MgCdZn₂Se₄ [I-42m] | HSEsol | theoretical least direct gap: 2.32 eV | theoretical band gap with spin-orbit coupling: 2.18 eV | density: 4.94 g/cm³ | energy above competing phases: 21 meV/atom
Y₂Te₃ [Fddd] | HSE06 | theoretical least direct gap: 1.29 eV
Cs3ZrNbAs4 [P212121] | HSE06 | theoretical least direct gap: 0.94 eV
LiMgAlS₃ [Cc] | HSE06 | theoretical least direct gap: 4.92 eV
Ca₄TiN₄ [P-1] | HSE06 | theoretical least direct gap: 2.63 eV
Nb₂O₅ [P4₂/m] | HSE06 | theoretical least direct gap: 4.13 eV; vs observed: Nb2O5 (orthorhombic, Pbam): band gap 3.5 eV
KLaHf₂Te₂O₁₂ [P-3] | HSE06 | theoretical least direct gap: 5.06 eV
BeP2N4 [R-3] | HSE06 | theoretical least direct gap: 5.88 eV